ZrSb₃ [No. 11]; r²SCAN+D4; E_f -0.4 eV per atom
SrCa₂O₃ [No. 164]; HSE06; calculated bandgap energy 4.9 eV
CsZr₁₈Si₁₈Te₁₈ [No. 139]; r²SCAN+rVV10; magnetic moment 0.0 μB/atom
CdAl3PbAs5 [P1]; r2SCAN; modulus of rigidity (G) 34 GPa; Young's modulus (Y) 86 GPa